First-principles data

transition-state theory on r²SCAN+rVV10 predicts that the reaction Al-O + H2 → Al-H + H-O of one molecule with one Al-O bond in LaAlO3 in the amorphous state (at one 1.78 Å bond chosen for a low-energy saddle point, where the Al under attack has 4 O neighbours and the leaving O has 3 Al and 1 La, its other bonds lying at 91°, 92° and 175° to this one) (remark: not checked against measurements; a learned potential made the glass; the attacked bond doesn't fully break; no tunnelling or back reaction) has a log10 of the frequency factor in s⁻¹ at 25 °C, zero-point term included of 12.2, a log10 of the frequency factor in s⁻¹ at 400 °C, zero-point term included of 12.0 and a log10 of the frequency factor in s⁻¹ at 900 °C, zero-point term included of 11.8. transition-state theory on r²SCAN+rVV10 predicts that the reaction Si-O + HCl → Si-Cl + H-O of one molecule with one Si-O bond in a-SiO2 (normal density, bond-switching model) (one typical bond, r = 1.62 Å, θ(Si–O–Si) = 127°, nearest neighbors of attacked Si: 4 O, of leaving O: 2 Si) (remark: not checked against measurements; the glass is a bond-switching model; the highest of 2 saddles; rough, as the saddle's unstable mode wasn't resolved; no tunnelling or back reaction) has a log10 of the frequency factor in s⁻¹ at 900 °C, zero-point term included of 11.4.